First-principles data

| Crystal | Space group | Functional | Shear modulus [GPa] | Young's modulus [GPa] |
|---|---|---|---|---|
| CaAgP | P63/mmc | PBEsol | 39 | 99 |
| Zn2InAl3Se8 | P-4 | r²SCAN+rVV10 | 26 | 64 |
| Sc5Ir4Ga | P4/m | r2SCAN | 75 | 193 |
| ReCo | P-6m2 | r2SCAN | 118 | 309 |
| LaNb3O9 | Pna21 | r2SCAN | 83 | 215 |
| CoPd | R-3m | r2SCAN | 79 | 205 |
| Zr2AlN | Cmcm | r2SCAN | 102 | 252 |
| Fe2VAl | P4/mmm | r2SCAN | 165 | 401 |
| Ti2Be2C3 | R-3m | r2SCAN | 219 | 504 |
| AcAl4 | I4/mmm | PBEsol | 30 | 79 |
| YCu3Al2 | Cmmm | r2SCAN | 70 | 175 |
| CoRhGe2 | P21/c | r2SCAN | 89 | 226 |